DFT results

PbZnS2O8 [P-3] by MACE-MPA-0 (machine-learned potential) (remark: without LO-TO splitting) => highest Γ-point phonon frequency 1080 1/cm